First-principles data

Q: What does optB88-vdW//rev-vdW-DF2 give for the reaction Ru(tmm)(CO)3(g) + 4 (CH3)2NNH2(g) → Ru(s) + 4 CH3NCH2(g) + 4 HCN(g) + 3 CO(g) + 7 H2(g) (tmm: trimethylenemethane) (remark: this method missed its lab check, putting depositions too far uphill)?
A: The electronic reaction energy is 9.03 eV, the reaction free energy with each gas at 1 bar (200 °C) is -2.09 eV, the reaction free energy with each gas at 1 bar (300 °C) is -3.96 eV and the reaction free energy with each gas at 1 bar (400 °C) is -5.85 eV.

Task: estimate the RPBE//PBE0-D3(BJ) result for the gas-phase reaction SiFI3 → SiFI + I2 (remark: the same calculation in ωB97M-V missed its lab check on main-group barriers).
Answer: activation enthalpy at 298 K (one step) 263.0 kJ/mol

Task: estimate the r²SCAN result for an O atom (bonded to 2 In, 1 Ga and 1 Zn; 3.14 Å from the defect) at an O vacancy (charge 0; the missing O was bonded to 2 In, 1 Ga and 1 Zn; nearest metals In at 2.0 Å, In at 2.1 Å, Ga at 2.4 Å, Zn at 2.4 Å and In at 3.2 Å) in InGaZnO4 in the amorphous phase (remark: such values missed their lab check; a learned potential made the glass).
Answer: quadrupole coupling C_Q of ¹⁷O 2.72 MHz and field-gradient asymmetry η 0.50

Task: estimate the ωB97M-V//ωB97X-D3(BJ) result for the gas-phase reaction MoOF4 + SiH(OSiH3)3 → MoH(OSi(OSiH3)3)F4 (second reactant: a molecular model of a hydride; surface modeled: silica) (remark: not checked against measurements).
Answer: reaction enthalpy at 298 K -0.7 kJ/mol, Gibbs energy of reaction at 100 °C and 1 bar 67.9 kJ/mol, Gibbs energy of reaction at 200 °C and 1 bar 86.6 kJ/mol, Gibbs energy of reaction at 300 °C and 1 bar 105.2 kJ/mol and Gibbs energy of reaction at 400 °C and 1 bar 123.7 kJ/mol

Task: estimate the RPBE//rev-vdW-DF2 result for the reaction CN* → C* + N* on Ru/Si-terminated CsCl-type RuSi(110).
Answer: activation barrier from the adsorbed reactant 2.62 eV

Task: estimate the optB88-vdW//rev-vdW-DF2 result for the reaction SiCl* + H* → HCl* + Si* on Si-terminated C54-TiSi2(111) (remark: not checked against measurements; the surface itself rearranges).
Answer: reaction energy (each species adsorbed separately) 1.03 eV

Task: estimate the GGA-PBEsol result for 75% Zr-substituted monoclinic HfO2, P21/c, with dopant layers occupying successive neighbouring cation planes perpendicular to c of the polar phase (no applied stress or strain, modeled with a Zr24Hf8O64 cell) (remark: not checked against measurements).
Answer: energy relative to the polar Pca21 phase -54.4 meV per formula unit

Q: What does r²SCAN+rVV10 give for the band of the rock of BH2 bonded to Ge and Si (one mode per cell) at the reacting site after the step BH3(g) → BH2* + H* (at the two atoms of one dimer (bare Si and bare Ge)) on otherwise H-covered Si(001)-2×1 (2.4 nm² cell) (remark: the product may have lower forms)?
A: The share of the named motion in the band is 75 %.

Task: estimate the HSE06//r²SCAN+rVV10 result for a reconstructed fluorinated rutile TiO2(110) surface bearing both bridging and terminal F, with 1.7 HF adsorbed per nm² (simulation cell with a 1.15 nm² cross-section parallel to the surface) (remark: a rebuilt layer, which a real surface needn't reach; sensitive to the slab's thickness).
Answer: highest occupied level of the slab's upper half (relative to vacuum) -9.54 eV and lowest unoccupied level of the slab's upper half (relative to vacuum) -5.25 eV

Task: estimate the r²SCAN result for a complex of a germanium substitutional on silicon and hydrogen at an interstitial site (Ge_Si–H_i) in quartz (SiO2) in P3221, No. 154 (charge state +1).
Answer: Bader charge of Si (one atom 3.1 Å from the defect's centre) 3.25 e, Bader charge of O (one atom 3.2 Å from the defect's centre) -1.62 e, Bader charge of O (one atom 3.3 Å from the defect's centre) -1.63 e, Bader charge of O (mean over 2 atoms 3.4 Å from the defect's centre) -1.63 e, Bader charge of Si (one atom 3.4 Å from the defect's centre) 3.26 e and Bader charge of O (one atom 3.7 Å from the defect's centre) -1.63 e

Q: What does DD-PBE0 on HSE06 geometries give for a titanium substitutional on silicon (TiSi) in β-Si3N4 in P63/m, No. 176 (charge -1, spin 1/2, about Cs symmetry, nucleus: Ti with 4 N at 1.93 to 1.99 Å, part of the defect and with the most spin) (remark: transition-metal guests' couplings missed their lab check; much of the isotropic part may be the PAW potential's error; the orbital term is left out, and may be large)?
A: The isotropic ⁴⁷Ti hyperfine coupling a is 34.1 MHz.

Task: estimate the r²SCAN result for a Ga atom (bonded to 4 O; 3.33 Å from the defect) at an O vacancy holding one H (charge -1; as H on metal; the missing O was bonded to 2 Ga and 1 Zn; nearest metals Ga at 1.4 Å, Zn at 1.5 Å, Ga at 2.1 Å, Zn at 3.1 Å and Ga at 3.3 Å) in amorphous ternary oxide containing gallium and zinc in a mole ratio of 2 to 1 (remark: such values missed their lab check; a learned potential made the glass; metals trap two of the electrons, and in HSE06 such forms are almost never as stable as charge +1; the sign means little, as η is near 1).
Answer: quadrupole coupling C_Q of ⁷¹Ga -13.7 MHz and field-gradient asymmetry η 0.92

Q: What does r²SCAN+rVV10 give for cation–anion codoped Pca2₁ ZrO2 (La on 6.25% of cation sites, H on 3.12% of anion sites) (stress-free, Zr30La2O62H2 SQS supercell, one configuration)?
A: The effective coordination number of La is 7.0, the mean bond length of La is 2.375 Å, the effective coordination number of Zr is 6.7, the mean bond length of Zr is 2.145 Å, the effective coordination number of O is 3.3 and the mean bond length of O is 2.151 Å.

Q: What does ωB97M-V/SMD//B3LYP-D4 with 12 explicit outer waters give for the conversion of aqueous [Bi(H2PO4)(H2O)7]²⁺ to [Bi(H2PO4)(OH)(H2O)4]⁺ and H⁺ accompanied by loss of 2 H2O molecules (ligand, in any protonation state: phosphate) (remark: this method missed its lab check; the method's mean absolute error on like measurements is 1.6 log units)?
A: The pKa at 25 °C is 3.2 and the standard Gibbs energy of reaction at 25 °C is 18.4 kJ/mol.

Q: What does r²SCAN-D4//ωB97X-D3(BJ) give for gaseous BMe2(CH2tBu) (name: dimethyl(neopentyl)borane) (remark: this method's mean absolute error is over its lab check's limit)?
A: The vertical ionization energy is 9.41 eV.

Task: estimate the PBEsol ΔSCF on HSE06 geometries result for an O atom (bonded to 3 Al at 1.73 to 1.88 Å; 3.7 Å from the defect's centre; 5.4 Å into the amorphous Al2O3 from the interface) at an O vacancy (charge 0; 4.4 Å into the amorphous Al2O3 from the interface) in a stack of amorphous Al2O3 on an amorphous SiO2 substrate (remark: atoms' shifts narrowly missed their lab check; one small model of the interface; includes a wider rearrangement of the stack; atoms move off their sites).
Answer: core-level O 1s binding-energy shift (relative to the same atom without the defect) 0.77 eV, initial-state part of the O 1s shift (relative to the same atom without the defect) 0.73 eV and final-state (screening) part of the O 1s shift (relative to the same atom without the defect) 0.04 eV

Q: What does r²SCAN on r²SCAN+rVV10 geometries give for a substrate-free Hf0.5Zr0.5O2 film 6 cation layers thick, cut parallel to the (001) plane of the tetragonal P42/nmc crystal (Miller indices referred to a 3.6 × 3.6 × 5.2 Å cell, alternating Hf and Zr planes, 1×2 supercell, clean surfaces) (remark: not checked against measurements)?
A: The energy of the crystal that it was cut from relative to the bulk monoclinic (P21/c) phase is 113.7 meV per cation.

Q: What does r²SCAN give for a niobium substitutional on aluminum (NbAl) in B2 AlRu in Pm-3m, No. 221 (remark: not checked against measurements)?
A: The relaxation volume is 5.3 Å³, the slope of the formation energy with tensile biaxial strain in the (001) plane is -79 meV/% and the slope of the formation energy with tensile strain under uniaxial stress along [100] is -27 meV/%.

Q: What does HSE06 on r²SCAN geometries give for a Ga atom (bonded to 5 O; 3.67 Å from the defect) at interstitial H (charge -1; as a hydroxyl; nearest metals Ga at 2.4 Å, Ga at 2.5 Å, Ga at 2.9 Å, In at 3.1 Å and Ga at 3.3 Å) in a-InGaZnO (In:Ga:Zn = 1:4:1) (remark: such values missed their lab check; a learned potential made the glass; metals trap two of the electrons, and in HSE06 such forms are almost never as stable as charge +1)?
A: The quadrupole coupling C_Q of ⁷¹Ga is 15.1 MHz.

Task: estimate the scalar-relativistic PBE0 result for an isolated pair of neutral Pb and Bi atoms (lowest electronic state found, head-on collision, by centre-of-mass energy) (remark: not checked against measurements; lacks spin-orbit coupling, which matters here).
Answer: distance of closest approach (at 1 eV) 2.164 Å, distance of closest approach (at 3 eV) 2.061 Å, distance of closest approach (at 10 eV) 1.865 Å, distance of closest approach (at 30 eV) 1.629 Å and distance of closest approach (at 100 eV) 1.346 Å

Task: estimate the rev-vdW-DF2 result for the AlClI2 adsorbate on the Al/Ir-terminated IrAl(110) facet.
Answer: shortest bond from adsorbate Al to surface Ir 2.40 Å, shortest bond from adsorbate Al to surface Al 3.13 Å, shortest bond from adsorbate I to surface Ir 2.77 Å, shortest bond from adsorbate I to surface Al 3.20 Å, Al-Cl bond length within the adsorbate 2.12 Å and longest Al-I bond length within the adsorbate 2.93 Å

Q: What does HSE give for ruthenium at an interstitial site (Ru_i) in alpha-Al2O3 (remark: this charge state isn't settled)?
A: The distance from the Ru atom to its nearest neighbour, O (charge -4) is 2.17 Å.

Q: What does HSE06-D3(BJ)//r²SCAN+rVV10 give for the reaction O-H* + Hf(MeCp)2Me(OMe) → O-Hf(MeCp)2Me* + MeOH (Hf(MeCp)2Me(OMe) = methoxo(methyl)bis(methylcyclopentadienyl)hafnium) at a full inhibitor layer of (dimethylamino)trimethylsilane (bound by SiMe3(NMe2) + H* → SiC3H9* + C2H7N; 2.5 per nm²), less one molecule per cell, on amorphous HfO2 with 6.7 OH/nm² (cell footprint 1.19 nm²) (remark: not checked against measurements; one patch of a glass that a learned potential made)?
A: The transition-state energy (relative to the separated reactants) is 0.22 eV, the activation barrier (from the adsorbed state) is 1.60 eV, the shift of the transition-state energy by the inhibitor (inhibited less uninhibited surface, each at its best site) is 1.06 eV, the reaction energy (from the separated reactants to the adsorbed products) is -0.94 eV and the reaction energy (from the separated reactants to the separated products) is -0.13 eV.

Task: estimate the TASK result for an N vacancy near the interface of Al2O3 on GaN(0001) (6.1 Å into the GaN from interface 2, the N face, (000-1), of GaN against Al2O3, at a site bonded to 4 Ga) (remark: one site in one model; a metastable level in HSE06; not converged with the cell's size; the same calculation in HSE06 missed its lab check).
Answer: transition level above valence band of GaN (+3/+2) 0.28 eV

Task: estimate the r²SCAN+rVV10 on rescaled rev-vdW-DF2 geometries result for substitutional Ti at the Mo site 1.7 Å below the Si-terminated (10-11) surface of hexagonal MoSi2 (remark: the same calculation in rev-vdW-DF2 missed its lab check on pure metals).
Answer: substitution energy (Ti taken from solid Ti, Mo returned to solid Mo) -0.51 eV and segregation energy (from the like site 4.6 Å deep, negative if this site is favored) -0.24 eV

Q: What does r²SCAN on r²SCAN+rVV10 geometries give for Zr_Al at the 180° domain wall parallel to (10-10) in hexagonal wurtzite AlN (IDB* (zigzag) domain wall, total defect charge q = +1, one per 185 Å² of wall area, no bowing or kinks during wall motion) (remark: not checked against measurements; uncorrected for its images' field, which can attract the wall)?
A: The barrier for the wall to step through the defect (easier direction) is 5.474 eV, the barrier for the wall to step through the defect (harder direction) is 5.493 eV, the highest overall climb for the wall to pass the defect (easier direction) is 6.047 eV and the highest overall climb for the wall to pass the defect (harder direction) is 6.047 eV.

Task: estimate the rev-vdW-DF2//PBE0-D3(BJ) result for the gas-phase reaction CH3NHCH2CH2N(CH3)CH3 → CH3N(CH3)CHCH2 + CH3NH2 (remark: not checked against measurements).
Answer: reaction enthalpy at 298 K 34.5 kJ/mol

Task: estimate the rev-vdW-DF2 result for the Hf(HBr)NBr adsorbate on the Hf/N-terminated HfN(100) facet (remark: the program warned about an electronic state).
Answer: net Bader charge on the adsorbate -0.81 e, work function change on adsorption (one adsorbate per 1.03 nm²) 1.00 eV and highest harmonic wavenumber of the adsorbate 1100 cm-1

Task: estimate the TASK result for near-interfacial V_O defect with one S atom added, a-Al2O3 on a-InGaZnO4 (depth in a-InGaZnO4 = 0.7 Å, relative to interface 2) (remark: one site in one model; a metastable level in HSE06; the glass itself may hold the carrier; includes a wider rearrangement of the stack; an unsure charge correction; the same calculation in HSE06 missed its lab check).
Answer: transition level above valence band of amorphous InGaZnO4 (+4/+3) 2.29 eV

Q: What does r²SCAN+rVV10 give for the WOCl4/cubic TaN(100) adsorption system (bare surface, distorted) (coverage 0.65 × 10¹⁴ cm⁻², molecular state) (remark: this method missed its lab check; partly dissociated, with a bond stretched by over 18%; distant slab atoms move, so it may depend on the cell's size; the thin slab distorts; the surface is metastable, as it has a lower form)?
A: The adsorption energy (negative if bound) is -6.68 eV.

Q: What does PBE0-D3(BJ)/SMD//B3LYP-D4 give for Si-Si bond cleavage in SiH2(OH)-SiF3 (a cluster model of silicon) by F⁻ in aqueous solution (with 3 extra explicit water molecules and 1 M etchant, via an associative route) (remark: this method missed its lab check)?
A: The Gibbs energy of the fourth transition state relative to the separated reactants (Si-O forms and H transfer, 25 °C) is 15.4 kJ/mol and the Gibbs energy of the product complex relative to the separated reactants (25 °C) is -55.6 kJ/mol.

Task: estimate the HSE06 on r²SCAN geometries result for Be on Cd's site at the coherent twin boundary on (111) in CdTe in F-43m (a rotation twin, charge 0) (remark: not checked against measurements).
Answer: segregation energy (on the site nearest the fault plane, negative if bound) 0.019 eV and segregation energy (on the lowest site near the fault, negative if bound) -0.003 eV